Formula & Space group & Case & Functional & Remark & Result \\
\hline
cyclo[C(CH2CH3)CH2CH2CH2CH2] adsorbed on Ni/Si-terminated NiSi(010) (axes b < a < c) & - & - & optB88-vdW//rev-vdW-DF2 & the same calculation in rev-vdW-DF2 missed its lab check & ΔE$_{f}$ [CH$_{4}$(g)/H$_{2}$(g) reference] 4.07 eV \\
surface reaction CHCHCHCHC_ads → CHCHCHC_ads + CH_ads at the Al/Ni-terminated (110) surface of NiAl & - & - & optB88-vdW//rev-vdW-DF2 & not checked against measurements & ΔE$_{r}$ (each adsorbed species calculated separately) 0.44 eV \\
isolated neutral Ar–Ga atom pair & - & lowest electronic state found, head-on collision, by centre-of-mass energy & scalar-relativistic MP2 & not checked against measurements & r$_{min}$ at 1 eV 2.262 Å; r$_{min}$ at 3 eV 1.926 Å; r$_{min}$ at 10 eV 1.576 Å; r$_{min}$ at 30 eV 1.284 Å; r$_{min}$ at 100 eV 0.976 Å; r$_{min}$ at 300 eV 0.722 Å \\
gas-phase silylation reaction ScCl$_{3}$ + SiHCl$_{3}$ → Sc(SiCl$_{3}$)Cl$_{2}$ + HCl & - & - & ωB97X-D3(BJ) & - & bond length r(Sc–Cl) (reactant 1, reacting bond) 2.27 Å; Mayer bond order of the reacting Sc-Cl bond in the first reactant 1.09; Sc Hirshfeld charge (first reactant) 0.70 e; r(H-Si) for the reacting bond of reactant 2 1.47 Å; BO_Mayer(H–Si) of the reacting bond in reactant 2 0.94 \\
near-interface trivalent silicon (two N back bonds, one O back bond), Si$_{4}$O$_{5}$N$_{2}$ on Si(001) & - & 1.9 Å into the amorphous Si4O5N2 from interface 1, total charge 0, reaction: Si• + HF → Si-F + H & r2SCAN & one path at one site in one model; the bonds that change differ from those named; the released atom ends up bonded, not free; may include a change elsewhere in the stack; not checked against measurements & IS energy referenced to the separated reactants, neutral dangling bond and gas-phase HF -0.38 eV; apparent reaction barrier measured from the isolated neutral dangling bond and gaseous HF 0.60 eV; reaction energy for infinitely separated reactants and products -0.83 eV \\
gaseous (cyclopentadienyl)tris(dimethylamido)hafnium (HfCp(NMe2)3) & - & Hf atom (bonded to 3 N and 5 C), isolated molecule & PBEsol ΔSCF on r2SCAN+rVV10 geometries & its lab check passed, but lacked some of these elements; its calibration, in a metal, may not carry over; less sure for a transition metal in a compound & Hf 4f7/2 photoelectron peak position on a vacuum-referenced binding-energy scale calibrated with one experimental line 20.17 eV \\
N at the coincidence interface of Mo(110) with N-terminated wurtzite AlN(000-1) & - & one solute atom per 0.84 nm², matched at 6:5 surface cells, rotated by 19.5°, AlN strained by 1.4% and -0.6% & RPBE & not checked against measurements; an idealized interface, with no sites tried inside the AlN & segregation energy at the most stable site, relative to an interstitial site in bulk Mo (negative = favorable segregation) -1.48 eV \\
gas-phase dissociation GeMe(OH)2⁻ → Ge(OH)2⁻ + CH3 & - & - & ωB97M-V//ωB97X-D3(BJ) & not checked against measurements & E$_{diss}$ at 0 K 2.78 eV \\
coincidence interface of tetragonal MoSi2(110) with Si-terminated 3C-SiC(111) & - & matched at 4:9 surface cells, rotated by 0.1°, SiC strained by -2% and -2.3% & RPBE & the same calculation in r2SCAN missed its lab check; an idealized interface & work of adhesion 2.97 J m-2 \\
amorphous indium-zinc oxide (1:5 In:Zn) & - & O atom (neighbours Zn at 1.93 Å (which has 4 O), Zn at 2.01 Å (4 O), Zn at 2.10 Å (4 O), In at 2.19 Å (4 O); 3.07 Å from the defect) at an O vacancy (charge +1; the missing O was bonded to 3 In; nearest metals In at 1.9 Å, In at 2.2 Å, In at 2.9 Å, Zn at 3.1 Å and Zn at 3.2 Å) & r2SCAN & not checked against measurements; a learned potential made the glass; it may ionize in a larger cell; this form is never the stable one in HSE06 & A$_{iso}$(¹⁷O) -86.0 MHz; smallest-magnitude principal value of the ¹⁷O hyperfine tensor -70.0 MHz; principal value of A(¹⁷O) with the second-largest magnitude -71.0 MHz; ¹⁷O hyperfine principal value (largest in magnitude) -117 MHz \\
quartz (SiO$_{2}$) & P3$_{2}$21, No. 154 & interstitial hydrogen atom adjacent to a fluorine atom occupying an oxygen lattice site, in its lowest form at each charge & r2SCAN & not checked against measurements & relaxation volume of the defect with charge 0 26.2 Å³; slope of the defect formation energy versus biaxial strain in the (001) plane (tensile positive) for charge state 0 -117 meV/%; dE_f/dε for uniaxial stress ∥ [100] (ε > 0 in tension, q = 0, min. over orientations) -70 meV/%; maximum ∂E$_{form}$/∂ε over orientations, uniaxial tension along [100] with lateral relaxation, charge state 0 -21 meV/% \\
gaseous Ni(PF3)⁺ & - & doublet, cation of: (trifluorophosphine)nickel & ωB97X-D3(BJ) & - & stockholder (Hirshfeld) charge on Ni 0.60 e; PF3 ligand charge (Hirshfeld) 0.40 e; Hirshfeld ρ$_{s}$(Ni) 0.98; Hirshfeld spin population on the trifluorophosphine ligand 0.02 \\